Q: What does r²SCAN give for the (111) surface of Ti2GaGe3 (space group Pmma)?
A: The surface energy per unit area is 1.38 J m-2.

Q: What does r²SCAN give for the tetragonal MgBeO2(102) surface (space group I-42d, no. 122)?
A: The surface energy per unit area is 1.40 J m-2.

Task: estimate the r2SCAN+rVV10 result for the (212) surface of SrPb2Bi (space group P4/mmm) (remark: perhaps lowered by a distortion).
Answer: surface energy per unit area 0.56 J m-2

Q: What does r2SCAN+rVV10 give for the (100) surface of Er5Rh2Te2 (space group Cmce)?
A: The surface energy per unit area is 0.64 J m-2.

Task: estimate the r²SCAN result for the sodalite-type Ca4Al6O13(110) surface (remark: may be polar).
Answer: surface energy per unit area 1.64 J m-2

Task: estimate the r²SCAN result for the monoclinic Pd7B4(111) surface (space group C2/c, no. 15).
Answer: surface energy per unit area 1.52 J m-2

Q: What does r²SCAN give for the monoclinic Cs3La8Ge7Se9(112) surface (space group Cm, no. 8)?
A: The surface energy per unit area is 0.35 J m-2.

Task: estimate the r²SCAN result for the rhombohedral ordered GeTe0.25Se0.75(10-14) surface (space group R3m, no. 160).
Answer: surface energy per unit area 0.17 J m-2

Q: What does r2SCAN+rVV10 give for the triclinic CNS2F5(001) surface (space group P-1, no. 2)?
A: The surface energy per unit area is 0.09 J m-2.

Task: estimate the r²SCAN result for the monoclinic LuMo(PO4)3(001) surface (space group P2_1/c, no. 14) (remark: may be polar).
Answer: surface energy per unit area 1.09 J m-2

Q: What does r2SCAN+rVV10 give for the (13-41) surface of In9Sn7OTe15 (space group R3m)?
A: The surface energy per unit area is 0.40 J m-2.

Task: estimate the r²SCAN result for the cubic ScW2Mo(310) surface (space group F-43m, no. 216).
Answer: surface energy per unit area 2.53 J m-2

Task: estimate the r2SCAN+rVV10 result for the tetragonal LaI2Cl(110) surface (space group I4/m, no. 87).
Answer: surface energy per unit area 0.13 J m-2

Q: What does r²SCAN give for the orthorhombic Ca2NbO4(010) surface (space group Pbca, no. 61)?
A: The surface energy per unit area is 0.94 J m-2.

Q: What does r²SCAN give for the (001) surface of Ba3Cu2In2O5Se2 (space group I4/mmm) (remark: may be polar)?
A: The surface energy per unit area is 1.03 J m-2.

Task: estimate the r²SCAN result for the orthorhombic Hf4SiN2(131) surface (space group Cmcm, no. 63).
Answer: surface energy per unit area 1.87 J m-2